We ran DFT-r2SCAN on Fe5Ga2Si [I4/mmm] and found that its bulk modulus is 155 GPa.
We ran revTPSS on ZrTi5N4 [C2/m] and found that its volume is 12 Å³/atom.
We ran DFT-HSE06 on chalcopyrite MgSiP2 and found that its magnetic moment is 0.0 μB/atom.
When monoclinic Ti9In3O2 [C2/m, monoclinic] is calculated with DFT-r2SCAN, the formation energy is -1.0 eV/atom.
We ran r²SCAN+rVV10 on rhombohedral Ti4CN3(01-18) surface [R-3m, rhombohedral] and found that its surface energy is 1.9 J/m2.
We ran DFT-r2SCAN on hexagonal ThRu3B2(11-22) surface [P6/mmm, hexagonal] and found that its work function is 3.7 eV.
We ran a search for surface states (r²SCAN) on wurtzite BP [P63mc, hexagonal] (face: (1 1 0)) and found that its calculated gap at the face is 0.60 eV.
When Cu2HgSnTe2S2 [P1] (elements: metals) is calculated with r²SCAN+rVV10, the energy of the cheapest swap of two unlike atoms is 0.13 eV.
We ran r²SCAN+U on triclinic ZrV3O9(010) surface [P-1, triclinic] (on: cation) and found that its adsorption energy of H2O on a metal or metalloid ion is -1.28 eV, its adsorption energy of NH3 on a metal or metalloid ion is -1.42 eV and its adsorption energy of H2O on a metal or metalloid ion less that of NH3 is 0.15 eV.
We ran DFT-r2SCAN on orthorhombic NaLi2AsO4 [Pmn21, orthorhombic] and found that its density is 3.21 g/cm³, its energy above competing phases is -9 meV/atom and its cohesive energy is 4.33 eV/atom.
When tetragonal Ti4RhAg [P4/mmm, tetragonal] is calculated with DFT-r2SCAN, the magnetic moment is 0.0 μB/atom.
When triclinic Pm15YSe8O48 [P1, triclinic] is calculated with DFT-r2SCAN (remark: 4f moments left out), the magnetic moment is 0.0 μB/atom.
We ran HSE06+D3 on BiSb3Se6 [R3m] and found that its magnetic moment is 0.0 μB/atom.
When hexagonal Ca3Au2In3 [P-62m, hexagonal] is calculated with DFT-r2SCAN, the shear modulus is 23 GPa and the Young's modulus is 59 GPa.
When Magnéli phase V5O9 [P-1] is calculated with DFT-HSE06 (remark: the magnetic order is undecided), the magnetic moment is 0.5 μB/atom.
When antiperovskite Co3ZnC is calculated with DFT-r2SCAN, the volume is 10 Å³/atom.
We ran DFT-r2SCAN on orthorhombic Pd3CuGa [Cmcm, orthorhombic] and found that its density is 10.79 g/cm³, its energy above competing phases is 6 meV/atom, its cohesive energy is 4.25 eV/atom and its states at Fermi level is 0.27 per eV per atom.
When monoclinic CdC4HO4N3·2H2O(101) surface [P21/c, monoclinic] is calculated with r²SCAN+rVV10, the surface energy is 0.3 J/m2.
When tetragonal Al2SiSe [I-42d, tetragonal] is calculated with r²SCANh, the magnetic moment is 0.0 μB/atom.
When hexagonal Rh7B3(10-10) surface [P63mc, hexagonal] is calculated with DFT-r2SCAN, the surface energy is 2.2 J/m2.
We ran r²SCAN+rVV10 on cubic Ti2RuIr(110) surface [Fm-3m, cubic] and found that its surface energy is 2.3 J/m2.
We ran r²SCAN+rVV10 on monoclinic Ag2HfTe3(20-1) surface [C2/m, monoclinic] and found that its surface energy is 0.3 J/m2.
We ran r²SCAN+U on AgCoPO4 [P-1] and found that its formation energy is -1.8 eV/atom.
We ran r²SCANh on cubic Mg32Si15B [Im-3m, cubic] and found that its formation energy is -0.2 eV/atom.